Crystal & Space group & Case & Theory & Remark & Result \\
\hline
bilayer of GaSe-type GaInS2 (S-Ga-In-S from the bottom) on PtSe2 with its upper layer shifted 5/12 of the cell's long diagonal from AbC CbbC stacking & - & sites lettered bottom to top, anions in capitals, strained to a common lattice, AbC AccA at 1/3 & r2SCAN+rVV10 & not checked against measurements & energy relative to AbC AccA stacking 10.05 meV per unit cell; interlayer distance between facing atomic planes 3.180 Å; Δφ (electrostatic potential in vacuum, above minus below) -293.2 mV \\
abstraction RhH(PF₃)₄(g) + H(g) → Rh(PF₃)₄(g) + H₂(g) & - & - & transition-state theory with Eckart tunneling on PW6B95-D3(BJ)//ωB97X-D3(BJ) & not checked against measurements & log10 of the bimolecular rate constant in cm³/(molecule·s) at 100 °C (high-pressure limit) -10.4; log10 of the bimolecular rate constant in cm³/(molecule·s) at 200 °C (high-pressure limit) -10.4; log10 of the bimolecular rate constant in cm³/(molecule·s) at 300 °C (high-pressure limit) -10.3; log10 of the bimolecular rate constant in cm³/(molecule·s) at 400 °C (high-pressure limit) -10.3 \\
Cu(CH3NC(CH3)NCH2) adsorbed on Al/Cu-terminated η2-CuAl(001) (axes b < c < a) & - & - & rev-vdW-DF2 & this method missed its lab check & formation energy taking Cu(s), CH₄(g), NH₃(g) and H₂(g) as the reference states 3.20 eV \\
reaction Cu(C2H4)* → Cu* + C2H4* on Al/Cu-terminated θ-CuAl2(101) & - & - & r2SCAN+rVV10//rev-vdW-DF2 & this method puts whole depositions too far uphill & ΔE of reaction with adsorbates at infinite separation 0.11 eV \\
gas-phase dissociative ionization e⁻ + As(NEt2)2(OH) → As(NEt2)(OH) + NEt2⁺ (rearranged) + 2 e⁻ & - & - & r2SCAN-D4//ωB97X-D3(BJ) & not checked against measurements & 0 K thermochemical threshold energy 7.49 eV \\
alpha-quartz SiO₂ & P3₂21, trigonal & S–Hf defect pair (S(O)–Hf(Si)), minimum-energy configuration at every charge state & DD-r2SCAN & not checked against measurements & V_rel (q = 0) 43.1 Å3; formation energy sensitivity to equibiaxial tensile strain in the (001) plane for the defect with charge 0, ∂E_form/∂ε -184 meV/%; lowest slope of formation energy vs. tensile strain among defect orientations, uniaxial stress along [100], charge 0 -125 meV/%; maximum ∂E_form/∂ε over orientations, uniaxial tension along [100] with lateral relaxation, charge state 0 7 meV/% \\
amorphous In-Ga oxide (In:Ga = 1:2) & - & In atom (bonded to 6 O; to 5 O without the defect; 3.68 Å from the defect) at an O vacancy (charge 0; the missing O was bonded to 1 In and 2 Ga; nearest metals Ga at 1.5 Å, In at 1.9 Å, Ga at 2.4 Å, In at 3.2 Å and Ga at 3.6 Å) & r2SCAN meta-GGA & such values missed their lab check, which had only other elements; a learned potential made the glass & ¹¹⁵In quadrupole coupling C_Q (eQV_zz/h) 259 MHz; quadrupolar asymmetry parameter η_Q 0.63 \\
Al₃Ru₂ & I4/mmm, tetragonal & O at a vacancy of Ru near Ru on Al's site, replacing one 2a Al atom & r2SCAN + defect scattering theory & not checked against measurements & isotropic average of the dilute-limit defect resistivity per at.% 85.4 μΩ cm per at.%; specific residual resistivity along the a axis (dilute limit) 60.0 μΩ cm per at.%; dilute-limit defect resistivity per at.% for current along c 136 μΩ cm per at.% \\
rhombohedral perovskite AlLaO₃ & - & H–H defect pair (Hᵢ–Hᵢ), charge +2, atom: Al with 6 O at 1.82 to 2.03 Å, 2.0 Å from the defect & r2SCAN meta-GGA & - & Al Bader charge q (ground state) 2.51 e; Bader charge difference Δq of Al (defective minus pristine crystal) -0.01 e \\
monoclinic Ga₂O₃ & - & C–Be defect pair (C(O)–Be(Ga)), charge +1, on the O site with 3 Ga at 1.84 to 1.94 Å and the Ga site with 4 O at 1.84 to 1.87 Å, atom: C with 1 O at 1.28 Å, 1 Be at 1.68 Å and 1 Ga at 2.04 Å, part of the defect & r2SCAN ΔSCF & such values missed their lab check; less sure, as charge may have moved towards the hole & C 1s core-level binding energy shift relative to interstitial C in charge state +4 -6.38 eV; final-state relaxation contribution to the C 1s BE shift (reference: C interstitial at charge +4) -0.47 eV \\
clean tantalum (110) surface & - & ordered monolayer of the carboxylic acid C3H6O2 (R-COOH → RCOO* + ½ H2, R = ethyl), surface density 3.72 molecules per nm², 2 in each cell & rev-vdW-DF2 & a carboxylate has bent over, and binds through its carbon too & ⟨N_bonds⟩ (molecule–surface) 7.5 per molecule; mean d(O_mol–Ta_surf) 2.17 Å; mean d(C_mol–Ta_surf) 2.55 Å \\
AlN & - & S–Ca defect pair (S(N)–Ca(Al)), charge +1, spin 1/2, about Cs symmetry, nucleus: Al with 4 N at 1.86 to 1.90 Å, 1.9 Å from the atom with the most spin, mean of 2 alike & DD-PBE0 on HSE06 geometries & the isotropic part lacks core polarization & isotropic hyperfine parameter a for ²⁷Al -27.8 MHz; ²⁷Al dipolar hyperfine coupling b (A_∥ = a_iso + 2b) 0.78 MHz \\
sodium- and yttrium-codoped wurtzite ZnO, with 16.7% and 16.7% of cation sites occupied, respectively & - & no applied stress, one SQS realization with cell contents Zn₃₂Na₈Y₈O₄₈, uniformly poled (one domain) & DFT (PBEsol) & the same calculation in r2SCAN+rVV10 missed its lab check; uncertain, as one strain is very soft; functionals disagree widely & piezoelectric charge coefficient (d33) 32.0 pm/V \\
amorphous In-Ga-Zn-O (In:Ga:Zn = 2:3:1) & - & H atom (of a hydroxyl; nearest O at 0.971 and 2.51 Å; its O has Ga at 1.93 Å (which has 4 O), Ga at 2.17 Å (5 O)) at interstitial H (charge +1; as a hydroxyl; nearest metals Ga at 2.4 Å, Ga at 2.7 Å, Ga at 2.7 Å, Ga at 3.4 Å and In at 3.5 Å) & LAK on r2SCAN geometries & such values missed their lab check, which had only other elements; a learned potential made the glass & C_Q (e²qQ/h) of ²H 0.285 MHz; quadrupolar asymmetry parameter η_Q 0.04 \\
tetragonal rutile SnO₂ & - & Nb–In defect pair (Nb(Sn)–In(Sn)), charge +1, spin 1/2, about Cs symmetry, nucleus: Sn with 6 O at 1.99 to 2.16 Å, 2.16 Å from the atom with the most spin & PBEsol on HSE06 geometries & the isotropic part lacks core polarization & a_iso(¹¹⁹Sn) 125 MHz; anisotropic ¹¹⁹Sn hyperfine coupling constant b (A∥ = a + 2b) 2.56 MHz \\
NiAl & Pm-3m & randomly placed B atoms on Al sites, 11.8 per 100 lattice sites, or 24% of the Al sites & DFT (PBEsol) & the lattice partly rebuilt itself on relaxing; not fully relaxed & crystal density 6.16 g/cc; volume change relative to the perfect crystal with the same number of lattice sites (uncertainty at least 0.5 percentage points) -5.7 % \\
Cl_O in low-density a-InGaZnO₄ (4.75 g/cm³) & - & oxygen position formerly bound to one zinc (2.06 Å) and two indium atoms (2.07, 2.09 Å) & HISS & a learned potential made the glass; not checked against measurements; one site in one model; one of its charges may have a lower form; the ion has left its site, so it's more like an interstitial near a neutral vacancy; includes a lasting rearrangement of the glass & E_c − ε(+1/−1) 0.41 eV \\
clean rutile TiO₂(110) & - & ordered monolayer of the alcohol C18H38O (R-OH → RO* + H*, R = octadecyl, H* on a surface anion), surface density 3.49 molecules per nm², 2 in each cell & r2SCAN+rVV10 on rev-vdW-DF2 geometries & this kind of calculation missed its lab check; sensitive to the slab's thickness; such changes were mostly too negative; protons moved, so the layer isn't quite the equation's product & work function shift ΔΦ on coating (vacuum-level step, excluding band bending) -1.69 eV \\
cubic Sc₂O₃ & Ia3̄, cubic & K at an interstitial site (Kᵢ) & DD-RSH-CAM & the carriers may be the host's own; a lower state may be missing; this method missed its lab check on levels & zero-phonon line for hole capture in charge state 0 5.86 eV; lattice reorganization energy λ (h⁺ capture, initial q = 0) 1.31 eV; mean energy of the phonons coupled to hole capture by a centre of charge 0 61 meV; HR factor S, lower limit (h⁺ capture, charge state 0) 21.6; classical barrier height E_b for nonradiative h⁺ capture at q = 0 3.92 eV; vertical emission energy for radiative hole capture by the 0 state 4.54 eV \\
transition-state structure of the silylation Mo(N(CH₃)₂)4 + Si₂H₆ = Mo(N(CH₃)₂)3(SiH₃) + SiH₃N(CH₃)₂ in the gas phase & - & singlet pathway & ωB97X-D3(BJ) & - & r(Si–N) for the bond being formed 1.91 Å; Mayer bond order between the bond-forming Si and N atoms 0.66 \\
diamond (C) & - & substitutional Au (Au(C)), charge -1, spin 1, about C3v symmetry, nucleus: C with 4 C at 1.51 to 1.55 Å, 3.99 Å from the atom with the most spin, mean of 3 alike & PBEsol on HSE06 geometries & - & A_iso(¹³C) 10.7 MHz; b(¹³C) (where A∥ = a + 2b) 1.21 MHz; atomic spin population (Voronoi partitioning) 0.019 electrons \\
hexagonal La₂O₃ & - & H–N defect pair (Hᵢ–N(O)), charge +1, spin 1/2, on the O site with 6 La at a mean 2.73 Å, about C1 symmetry, nucleus: La with 6 O at 2.27 to 2.69 Å, 1 H at 2.52 Å and 1 N at 2.92 Å, 2.92 Å from the atom with the most spin & r2SCAN on HSE06 geometries & this charge is never the stable one & atomic spin population (Voronoi partitioning) 0.009 electrons \\
amorphous GeS2 & - & reaction Ge-S + HBr → Ge-Br + H-S of one molecule with one Ge-S bond, at one 2.27 Å bond picked as typical, with the attacked Ge bonded to 4 S, and the leaving S to 2 Ge at an angle of 82° to the bond & PBE0-D3(BJ) on r2SCAN+rVV10 geometries & barely checked against measurements; a learned potential made the glass; probably about 0.2 eV too low, to judge by coupled cluster on molecules & reaction barrier measured from the free molecule and the empty glass 0.75 eV; reaction barrier measured from the molecule's most stable state beside the bond 1.17 eV \\
monoclinic HfO2 & P21/c & Nb on Hf's site next to interstitial N, in its lowest form at each charge & r2SCAN meta-GGA & not checked against measurements & defect relaxation volume in charge state +2 at E_F = E_VBM 0.0 Å3; relaxation volume ΔV_rel of the +2 charge state, Fermi energy at the conduction band edge 1.7 Å3; ∂E^f/∂ε_biax, (001) plane, tensile ε > 0, q = +2, E_F = VBM -35 meV/%; strain derivative of the defect formation energy under uniaxial tension along [100], charge state +2, Fermi level at the VBM 57 meV/% \\
bare amorphous Al2O3 & - & C atom (in C4H12NSi; bonded to 3 H and N; one of 2 alike) of reacted SiMe3(NMe2) (split into C4H12NSi (on Al and O) and CH3 (on Al)), coverage 0.90 per nm² & r2SCAN on r2SCAN+rVV10 geometries & one small patch, and a learned potential made the glass; other products may be lower & ground-state QTAIM charge of C 0.28 e; final-state Bader charge of C, including the core-hole charge -0.78 e; adsorbate Bader electron gain in the core-hole state (overstates charge transfer) 0.10; initial-state ΔBE(C 1s) range across like atoms (max − min) 0.08 eV \\
O at an interstitial site near the interface between the MoS₂ monolayer and its amorphous HfO₂ overlayer & - & inside the amorphous HfO₂ film, 3.7 Å off interface 2, +1 state bonded to 1 hafnium and 1 oxygen, -2 state bonded to 3 hafnium & HISS & one site in one model; one charge is only metastable; the glass itself may hold the carrier; the defect moves or rebonds away from this site; its depth differs with its charge; the same calculation in HSE06 missed its lab check & E_t − E_V (+1/0, ML MoS₂) -0.19 eV \\
Ag substituting for Co at the coincidence interface of Si-terminated CoSi2(111) with Ta-terminated WC-type TaN(0001) & - & one solute atom per 0.86 nm², matched at 7:12 surface cells, rotated by 10.9°, TaN strained by -2.2% and -2.2% & DFT (PBEsol) & the same calculation in r2SCAN missed its lab check; an idealized interface, with no sites tried inside the TaN; the conductor would break within itself first & Rice-Wang change in work of separation per solute atom, solute on the CoSi₂ fracture surface (negative if embrittling) -0.73 eV \\
amorphous Si3N4 with 4.3 NH2 and 4.3 NH per nm² & - & reaction NH2* + H2O2 → OOH* + NH3 (surface group's replacement), 1.16 nm² cell & r2SCAN+rVV10 & its edge-sharing tetrahedra may be unusually reactive; one patch of a glass that a learned potential made & reaction zero-point energy change ΔZPE (infinitely separated reactants to infinitely separated products) -0.01 eV \\
amorphous In-Ga-Zn-O (In:Ga:Zn = 1:4:1) & - & O atom (neighbours Ga at 1.98 Å (which has 6 O), Ga at 1.99 Å (4 O), In at 2.12 Å (4 O), In at 2.20 Å (5 O); 2.56 Å from the defect) at an O vacancy holding one H (charge 0; as H on metal; the missing O was bonded to 1 In and 2 Ga; nearest metals Ga at 1.7 Å, Ga at 2.1 Å, In at 3.0 Å, Ga at 3.2 Å and Ga at 3.3 Å) & r2SCAN meta-GGA & a learned potential made the glass; it may ionize in a larger cell; this form is never the stable one in HSE06 & N_s↑ − N_s↓ in the atom's PAW sphere 0.011 electrons; p contribution to the atom's net spin in its projector augmented-wave (PAW) sphere 0.065 electrons \\
GaN(0001) with co-adsorbed H on surrounding sites & - & reaction Zn(C2H5)2(g) + NH2* → NH(ZnC2H5)* + C2H6(g) (exchange with a surface group; the two bonds swap partners) at a surface Ga atom, 0.75 ML H coverage, H on an adjacent Ga, 1.05 nm² surface cell & r2SCAN+rVV10 & the surface rearranged as it relaxed & change in zero-point energy on adsorption, before reaction -0.01 eV; change in the reaction energy on including ZPE, for separated reactants going to separated products -0.04 eV \\
Mg interstitial in a-W₄N & - & geometry-optimized from the largest cavities, site average & r2SCAN meta-GGA & a learned potential made the glass & net Bader charge on Mg in the relaxed resting position 1.62 e; QTAIM atomic volume of Mg at the equilibrium position 4.5 Å3; on-site magnetic moment of magnesium in its relaxed configuration 0 Bohr magnetons; nearest-neighbor distance of Mg in the relaxed structure 2.06 Å \\
HfN & Fm3̄m, cubic & argon trapped by the nitrogen vacancy, Ar coordinated by 6 Hf and 12 N, vacancy formation energy included, Ar referenced to Ar gas and removed N to elemental N & PBEsol on rescaled r2SCAN geometries & not checked against measurements & solution energy E_sol excluding zero-point energy 12.59 eV; heat of solution with the ZPE correction calculated in r2SCAN 12.63 eV \\